Calculated properties

GGA-PBEsol run on trigonal AlSiO₃ (P3̄1m, #162) finished: bulk modulus B = 157 GPa
SevenNet-0+D3(BJ) (machine-learned potential) run on trigonal Ba₂CdZnO₂S₂ (P3m1, #156) finished: bulk modulus B = 57 GPa
GGA-PBEsol run on trigonal Ti₂V₄W₃ (P3̄m1, #164) finished: bulk modulus B = 215 GPa
r²SCAN run on Sc4Sb2PS (Cmmm) finished: bulk modulus B = 81 GPa
PET-OMAD-S (machine-learned potential) run on MgZn2Cd3S2Se4 (Cm) finished: bulk modulus B = 56 GPa
PET-OMat-S (machine-learned potential) run on monoclinic Ag₂Sb₂SeS₅ (Cm, #8) finished: bulk modulus B = 30 GPa
PET-MAD-S 1.6 (machine-learned potential) run on orthorhombic V₂Ru₂Ga (Cmcm, #63) finished: bulk modulus B = 198 GPa
GGA-PBEsol run on monoclinic Cu₄AlInS₆ (Cm, #8) finished: bulk modulus B = 86 GPa
HSE run on orthorhombic ZrNbMo (Imma, #74) finished: bulk modulus B = 176 GPa
GGA-PBEsol run on trigonal In₂AlNAs₂ (P3m1, #156) finished: bulk modulus B = 74 GPa
PET-OMAD-S (machine-learned potential) run on orthorhombic SrYCuSe₃ (Cmcm, #63) finished: bulk modulus B = 49 GPa
SevenNet-l3i5 (machine-learned potential) run on orthorhombic V₆Cr₄MoIn (Immm, #71) finished: bulk modulus B = 206 GPa